Simulation summary

1. monoclinic HfO2 [P21/c], Lu on Hf's site next to W on Hf's site, charge -1, spin 1, about C1 symmetry, nucleus: Hf with 7 O at 2.04 to 2.24 Å, 3.4 Å from the atom with the most spin: PBEsol on HSE06 geometries atomic spin population (Voronoi partitioning) 0.008 electrons